With r²SCAN+rVV10, we obtain for the (111) surface of Ba4Sb2Te (Pbam) an ionization energy of 2.48 eV.
Calculations on a monoclinic Nb2Hf4KN9(001) slab (C2/m, #12) with r2SCAN meta-GGA yield an ionization energy of 3.40 eV.
With r2SCAN meta-GGA, we obtain for a monoclinic Pb8AgLi6Cl24(100) slab (C2, #5) an ionization energy of 6.72 eV.
Calculations on the (102) surface of GaAlN2 (I-42d) with r2SCAN meta-GGA yield an ionization energy of 5.86 eV.
Calculations on the (110) surface of ZnV2O6 (C2/c) with r²SCAN+U+rVV10 yield an ionization energy of 8.76 eV.
With r2SCAN meta-GGA, we obtain for an orthorhombic SnAlCuLiRbS5(100) slab (P2221, #17) an ionization energy of 2.02 eV.
Calculations on a tetragonal Al2GeS(110) slab (I-42d, #122) with r2SCAN meta-GGA yield an ionization energy of 5.22 eV.
Calculations on the (100) surface of Ba2BeSb2 (Ibam) with r²SCAN+rVV10 yield an ionization energy of 2.80 eV.
Calculations on the (110) surface of chalcopyrite ZnSiAs2 (I-42d) with r2SCAN meta-GGA yield an ionization energy of 5.38 eV.
Calculations on a monoclinic Sb4TeSe5(001) slab (P21/c, #14) with r²SCAN+rVV10 yield an ionization energy of 5.23 eV.
With r²SCAN+U+rVV10, we obtain for the (0001) surface of Mn3AlI7 (R-3) an ionization energy of 5.38 eV.
With r2SCAN meta-GGA, we obtain for a tetragonal zinc cyanamide(110) slab (I-42d, #122) an ionization energy of 6.31 eV.
Calculations on a tetragonal Al2MgSiN4(102) slab (I-42m, #121) with r2SCAN meta-GGA yield an ionization energy of 5.17 eV.
Calculations on a tetragonal BeB2O4(101) slab (I-42d, #122) with r2SCAN meta-GGA yield an ionization energy of 7.61 eV.
Calculations on an orthorhombic FeGd2N3(001) slab (Immm, #71) with r2SCAN meta-GGA yield an ionization energy of 3.32 eV.
Calculations on a monoclinic ZrTlCsF8(100) slab (C2/c, #15) with r2SCAN meta-GGA yield an ionization energy of 8.82 eV.
With r2SCAN meta-GGA, we obtain for the (021) surface of VSbO5 (P212121) an ionization energy of 8.58 eV.
Calculations on the (100) surface of BiAsO3 (P21/c) with r2SCAN meta-GGA yield an ionization energy of 5.90 eV.
With r2SCAN meta-GGA, we obtain for a tetragonal CoLa2O4(103) slab (I4/mmm, #139) an ionization energy of 4.56 eV.
Calculations on a monoclinic SnCa4Se4S(001) slab (C2/m, #12) with r2SCAN meta-GGA yield an ionization energy of 4.95 eV.
With r2SCAN meta-GGA, we obtain for the (0001) surface of Cu2Ge2Te3 (R-3m) an ionization energy of 4.75 eV.
With r²SCAN+rVV10, we obtain for a monoclinic SnPbK2Br2Cl4(100) slab (P21/c, #14) an ionization energy of 5.88 eV.
Calculations on a rhombohedral Ni4SrO8(0001) slab (R-3m, #166) with r²SCAN+U yield an ionization energy of 2.63 eV.
Calculations on the (0001) surface of In2SbSe2 (R-3m) with r²SCAN+rVV10 yield an ionization energy of 5.06 eV.
With r2SCAN meta-GGA, we obtain for a monoclinic Al2AuAgO4(11-1) slab (P2/m, #10) an ionization energy of 5.17 eV.
With r2SCAN meta-GGA, we obtain for the (310) surface of Sc4InN5 (I4/m) an ionization energy of 4.04 eV.
With r²SCAN+rVV10, we obtain for the (0001) surface of TlScSe2 (R-3m) an ionization energy of 3.97 eV.
With r²SCAN+rVV10, we obtain for a monoclinic yttrium metaborate(001) slab (C2/c, #15) an ionization energy of 6.79 eV.
Calculations on a cubic BiK3Te3(100) slab (P213, #198) with r²SCAN+rVV10 yield an ionization energy of 4.41 eV.
With r²SCAN+rVV10, we obtain for the (100) surface of defect chalcopyrite CdAl2Te4 (I-4) an ionization energy of 5.61 eV.
Calculations on a tetragonal Cd2GeTe4(100) slab (P-42m, #111) with r²SCAN+rVV10 yield an ionization energy of 4.81 eV.
Calculations on the (001) surface of LaNbO4 (I41/a) with r2SCAN meta-GGA yield an ionization energy of 7.14 eV.